Simulation summary

Crystal & Space group & Functional & Formation energy per atom [eV per atom] \\
\hline
TiSn$_2$O$_4$ & No. 135 & r2SCAN & -2.20 \\
ScTiO & No. 129 & r2SCAN & -2.11 \\